crystal; symmetry; functional; ΔHf [eV/atom]
Ti4SiN2; Cmcm; r2SCAN meta-GGA; -1.44